{"compound": "tetragonal SnTiO3", "space_group": "P4mm, #99", "method": "r2SCAN+rVV10", "formation enthalpy [eV/atom]": -2.5}